{"compound": "Ba7PbSi4O16", "space_group": "#6", "method": "DFT (r2SCAN)", "mean distance from Ba to its nearest neighbour [Å]": 2.640, "mean distance from Pb to its nearest neighbour [Å]": 2.480}